First-principles data

N at the Σ19 (116)[1-10] symmetric tilt grain boundary in bcc W, one solute atom per 0.62 nm²
functional: DFT (r2SCAN)
remark: this method missed its lab check
segregation energy from an interstitial site in bulk W (negative if bound) (most stable site): -2.78 eV